First-principles data

formula & symmetry & functional & remark & highest zone-center phonon [cm⁻¹] \\
\hline
InGa$_{3}$As$_{4}$ & #160 & DFT-r2SCAN & without LO-TO splitting & 269 \\